ωB97M(2)//PBE0-D3(BJ) predicts that the gas-phase reaction ReI(CO)5 → Re(CO)5 + I has a bond dissociation enthalpy, ΔH_298 of 278.5 kJ mol⁻¹.
PBEsol ΔSCF on r2SCAN+rVV10 geometries gives an O atom (in Cl2HMoO2; bonded to Mo, and to Si of the surface) of reacted MoO2Cl2 (turned into Cl2HMoO2 (with H from the slab, on Si)) on Si(110), with one H on each top Si atom (coverage 0.80 per nm²) (remark: not checked against measurements; other products may be lower; less sure, as electrons probably drifted into a level that the hole pulls down) an O 1s core-electron binding energy shift (ΔCEBE) relative to O bound to Mo in an isolated MoO2Cl2 molecule of -2.31 eV.
RPBE//rev-vdW-DF2 predicts that the reaction Ru(C6H6)(chd)(g) + 12 (CH3)2NNH2(g) → Ru(s) + 12 CH3NCH2(g) + 12 HCN(g) + 19 H2(g) (chd: 1,3-cyclohexadiene) (remark: this method missed its lab check, putting depositions too far uphill) has an E_elec(products) − E_elec(reactants) of 15.95 eV, a Gibbs reaction energy at 200 °C, all gases at 1 bar each of -10.75 eV, a Gibbs reaction energy at 300 °C, all gases at 1 bar each of -15.14 eV and a Gibbs reaction energy at 400 °C, all gases at 1 bar each of -19.60 eV.
DD-r2SCAN predicts that the (Ga_Zn–V_O) defect complex in InGaZnO4 [P2/m] (ordered cation arrangement, at the O site with 3 In and 1 Zn nearest neighbours, mean distance 2.12 Å, net magnetization 1 μB in charge state +2 and 0 μB in charge state +1, metastable structure in charge state +1) (remark: one charge is never the lowest (negative U); the pair isn't bound at some charges; one vibration describes it poorly; such values missed their lab check) has a Huang–Rhys factor S for relaxation in charge state +2 from the geometry of charge state +1 of 49, an effective phonon frequency ħΩ for charge state +2 in the +2/+1 configuration coordinate diagram of 30 meV, a Huang–Rhys factor S for relaxation in charge state +1 from the geometry of charge state +2 of 39, an effective phonon frequency ħΩ for charge state +1 in the +2/+1 configuration coordinate diagram of 23 meV and a 0 K emission peak width (FWHM) for capture of a VBM hole by the +1 charge state of 0.42 eV.
PBE0-D3(BJ)//ωB97X-D3(BJ) predicts that the gas-phase dissociative electron attachment e⁻ + RhMeF → RhF + CH3⁻ (remark: not checked against measurements) has a thermochemical onset at 0 K of 2.28 eV.
a collision-limit estimate on PBE0-D3(BJ) predicts that the gas-phase reaction Cr(CO)5(CNMe) → Cr(CO)5 + CNMe (CNMe: methyl isocyanide) (remark: not checked against measurements) has a log10 of an upper bound on the high-pressure rate constant in s⁻¹ at 200 °C of -3.4, a log10 of an upper bound on the high-pressure rate constant in s⁻¹ at 300 °C of 0.4 and a log10 of an upper bound on the high-pressure rate constant in s⁻¹ at 400 °C of 3.1.
LDA on PBEsol geometries gives amorphous Ir80C20 (a-Ir80C20) (melted and then quenched) (remark: some light atoms bonded to each other; not fully relaxed; a learned potential made the glass) a density of states at the Fermi level of 0.85 states/(eV atom).
PBE0-D3(BJ)//ωB97X-D3(BJ) predicts that the gas-phase dissociation InMeBr2 → InMeBr + Br (remark: not checked against measurements) has a BDE at 0 K of 3.39 eV.
ωB97X-D3(BJ) predicts that the gas-phase abstraction Ni(tmeda)Cl2 + CH3 → Ni(tmeda)Cl + CH3Cl (tmeda: tetramethylethylenediamine) has a Hirshfeld stockholder charge on the first product's nickel atom of -0.02 e, a distance between the newly bonded C and Cl atoms in the second product of 1.77 Å, a second-product Mayer bond order for the newly created C–Cl bond of 0.97 and a net charge on C in the second product from Hirshfeld population analysis of -0.08 e.
DD-PBE0 predicts that self-trapped holes (a peroxide at charge +2) in amorphous In-Ga-Zn oxide (In:Ga:Zn = 2:1:1) (on atoms within a few Å of an O site at the top of the valence band, originally bonded to Ga at 1.94 Å, Zn at 1.95 Å, In at 2.06 Å) (remark: a learned potential made the glass; not checked against measurements, and a related check on crystals missed; a single hole may be bound too weakly; one site in one model) has a (2+/+) defect level below the bottom of the conduction band of 1.32 eV, a (+/0) defect level below the bottom of the conduction band of 2.18 eV, a (2+/+) defect level above the top of the valence band of 1.99 eV and a (+/0) defect level above the top of the valence band of 1.13 eV.
r2SCAN+rVV10//rev-vdW-DF2 gives the SiF(ads) layer on ZrSi2(021) (Si-term., c < a < b) (0.92 nm² of surface per periodic cell) (remark: not checked against measurements; lies above a mixture of thinner and denser layers in rev-vdW-DF2) a Ē_f per adsorbate (θ = 13.1 nm⁻², zero of energy: HF(g), SiH4(g), H2(g)) of -1.09 eV.
transition-state theory on HSE06-D3(BJ)//r2SCAN+rVV10 predicts that the reaction O-H* + RuCpEt(CO)2 → O-Ru(C5H5)(CO)2* + C2H6 (RuCpEt(CO)2 = dicarbonyl(cyclopentadienyl)(ethyl)ruthenium) at a full inhibitor layer of (dimethylamino)trimethylsilane (bound by SiMe3(NMe2) + H* → SiC3H9* + C2H7N; 2.8 per nm²) on a-SiO2 with a surface OH coverage of 4.1 per nm² (at a gas pressure of 10 Pa, in a 1.45 nm² simulation cell) (remark: not checked against measurements; from a constrained structure, not a true saddle; one patch of a glass that a learned potential made; the slab has a lower form; with estimated vibrations) has a base-10 logarithm of the unimolecular rate constant from the adsorbed state in s⁻¹ at 250 °C of -25.1.
harmonic transition-state theory on RPBE//rev-vdW-DF2 gives the decomposition of surface-bound CH3CHCHCCH to surface-bound CH3CCHCCH and hydrogen adatom on Mo(321) a log10 k_fwd (s⁻¹) at 200 °C of 9.2, a log10 k_fwd (s⁻¹) at 300 °C of 9.9, a log10 k_fwd (s⁻¹) at 400 °C of 10.5, a log10 of the site-normalized backward rate constant in s⁻¹ at unit coverages, 300 °C of 1.8 and a reactive sticking coefficient at 300 °C (log10) of 0.0.
r2SCAN on HSE06 geometries gives the (O_As–V_Ga) defect complex in cubic GaAs (charge -1, spin 1/2, about Cs symmetry, nucleus: Ga with 4 As at 2.46 to 2.50 Å, 2.47 Å from the atom with the most spin, mean of 2 alike) (remark: the isotropic part lacks core polarization; in a test radical the isotropic part was over 25% off the all-electron value) an A_iso(⁶⁹Ga) of 35.2 MHz and a Ga-69 dipolar hyperfine constant A_dip (A∥ = A_iso + 2A_dip) of 10.6 MHz.
r2SCAN+rVV10//rev-vdW-DF2 predicts that CHCHCHCHCH(ads) → CHCHCH(ads) + C2H2(ads) on CoSi2(111) with Si termination (remark: not checked against measurements) has a surface reaction energy ΔE, each adsorbate in its own cell of -0.22 eV.
r2SCAN+rVV10 predicts that an initially adsorbate-free β-Ga2O3(010) surface in a rearranged configuration, with O atoms replaced at an areal density of 0.7 nm⁻², each by 2 Br (simulation cell with a 1.37 nm² cross-section parallel to the surface) (remark: a rebuilt layer, which a real surface needn't reach) has a ΔE_vac vs. the unmodified surface (referenced to the potential deep in the slab) of -0.85 eV.
r2SCAN-D4//ωB97X-D3(BJ) predicts that the reaction MgClI(g) + e⁻ → MgCl⁺(g) + I⁻(g) + e⁻ (remark: not checked against measurements) has a thermochemical onset at 0 K of 8.13 eV.
HSE gives B on Si's site next to P on Si's site in beta-Si3N4 [P63/m] (charge -1, spin 1/2, about C1 symmetry, nucleus: Si with 4 N at 1.75 to 1.79 Å, 2.52 Å from the atom with the most spin) (remark: this charge is never the stable one; the isotropic part lacks core polarization) an A_iso(²⁹Si) of -2.70 MHz and a ²⁹Si dipolar hyperfine coupling T (A∥ = a_iso + 2T) of -10.6 MHz.
ωB97X-D3(BJ) gives gaseous WCpH⁺ (quartet, cation of: (cyclopentadienyl)hydridotungsten) a minimum center–ligand bond length r(W–C) of 2.285 Å, a longest W–C distance from the central atom to a ligand of 2.301 Å, a centre-to-ligand W–H distance of 1.770 Å and a Cp–W–H bond angle of 178 °.
DD-RSH-CAM gives the Si_i defect in ferroelectric LiTaO3 (remark: the guest may have taken a host atom's site; this charge state isn't settled) a shortest Si–O separation, defect charge +4 of 1.78 Å.
binary-encounter-Bethe (BEB) theory on Hartree-Fock orbitals with an ωB97M-V threshold gives gaseous POCl2 (name: dichlorooxophosphorus) (remark: not checked against measurements) a peak electron-impact TICS of 9.51 Å² and an incident electron energy at maximum ionization cross section of 79 eV.
rev-vdW-DF2 predicts that the dissociation step H2(a) → 2 H(a) on Rh(111) bearing an adlayer of 2.5 EtCp per square nanometre (1.57 nm² of surface per periodic cell) has a transition-state H–H bond length for the bond being broken of 1.02 Å, a rigid-slab imaginary frequency at the first-order saddle point, given as a positive number of 151 1/cm, a q_Bader(ads) at the TS of -0.04 e and a zero-point energy contribution to the forward activation barrier of -0.01 eV.
r2SCAN+rVV10 predicts that wurtzite-structure Al0.67Sc0.33N with 50% of its cation sites occupied by Ga (stress-free, Ga24Sc16Al8N48 SQS supercell, one configuration) (remark: this method missed its lab check) has a kt2 (electromechanical coupling) of 11.8 %.
RPBE ΔSCF on r2SCAN+rVV10 geometries predicts that a Cl atom (in Cl2HSi; bonded to Si) of reacted SiHCl3 (split into Cl2HSi (on W) and Cl (on W)) on clean W(110) (coverage = 0.88/nm2) (remark: not checked against measurements; other products may be lower) has a BE(Cl 2p3/2) + Φ(adsorbate-free surface) − BE(Cl 2p3/2, Cl bonded to Si in SiHCl3 gas) of -2.80 eV.